crystal  symmetry  system  theory  remark  result
α-quartz SiO$_2$  P3$_2$21  Ag dopant on a Si site, μ$_{tot}$(q = -2) = 1 μB, μ$_{tot}$(q = -3) = 0 μB, q = -3 in a metastable atomic configuration  HISS  an unsure charge correction  mass-weighted displacement ΔQ between the charge states (-2/-3) 7.78 amu^½ Å; largest displacement of an atom between the charge states (-2/-3) 0.76 Å
Si  -  O in an interstitial position complexed with substitutional Au, spin-polarized, total moment 0 μB at charge state +1 and 1 μB at charge state 0  DFT (r2SCAN)  -  mass-weighted displacement ΔQ between the charge states (+1/0) 1.24 amu^½ Å; largest displacement of an atom between the charge states (+1/0) 0.07 Å
alpha-Al$_2$O$_3$  -  Te dopant on an O site, μ$_{tot}$(q = +5) = 1 μB, μ$_{tot}$(q = +4) = 0 μB, q = +4 in a metastable atomic configuration  hybrid DFT (HSE06)  it has rearranged away from the named sites; an unsure charge correction  mass-weighted displacement ΔQ between the charge states (+5/+4) 2.40 amu^½ Å; largest displacement of an atom between the charge states (+5/+4) 0.16 Å